{"formula": "wurtzite-type AlN with magnesium substituted on 8.33% and silicon on 8.33% of the cation sites", "case": "(0001) epitaxial film, +2% biaxial strain, alloy modeled by one Al40Mg4Si4N48 SQS, polarization reversal of 48 formula units along the lowest path found without constraints", "xc": "r2SCAN+rVV10", "volume per cation site (at the transition state) [Å³]": 21.67, "c/a ratio (at the transition state)": 1.569, "theoretical band gap (at the transition state) [eV]": 3.50}
{"formula": "polar orthorhombic (Pca21) Hf0.5Zr0.5O2 with Al on 6.25% of the cation sites and W on 3.12% of the cation sites", "case": "stress-free, one quasi-random Zr15Hf14Al2WO64 cell, uniform polarization reversal with the polar and spacer layers swapping roles", "xc": "r2SCAN+rVV10", "remark": "another path to the same state is lower", "volume per cation site (at the transition state) [Å³]": 35.11, "theoretical band gap (at the transition state) [eV]": 3.23}